First-principles data

According to r2SCAN meta-GGA, Sc5Rh3 (Cmmm) has a mean Bader charge (Sc) of 1.38 e and a mean Bader charge (Rh) of -2.30 e.